formula & case & functional & remark & harmonic wavenumber [cm-1] \\
\hline
zinc monoxide (ZnO) & Al_Zn–N_O, charge 0, Cs symmetry, local vibrational mode: the 3rd highest of 9 & r2SCAN meta-GGA & its lab check passed, but had no case like this & 651 \\